DFT results

Compound; Symmetry; Theory; Static relative permittivity
Zr2FeNiSb2; R3m; DFT-r2SCAN; 28.5
monoclinic Ag2SiS3; Cc; DFT-r2SCAN; 9.2
Cu2HgSiTe2S2; C2; DFT-r2SCAN; 15.4
Na4RuH6; R-3c; DFT-r2SCAN; 10.1